Calculated properties

* Cu (space group Fm-3m, #225), complex of an interstitial C atom and a substitutional Cl_Cu defect, 108 atoms in the defect-free supercell: RPBE on rescaled r²SCAN geometries (remark: not checked against measurements; only an order of magnitude, with no vibrational entropy) log10 of the equilibrium association constant K = [XY]/([X][Y]) in dilute solution at 100 °C (pair and free-solute concentrations per host atom) 3.4, log10 of the equilibrium association constant K = [XY]/([X][Y]) in dilute solution at 400 °C (pair and free-solute concentrations per host atom) 2.3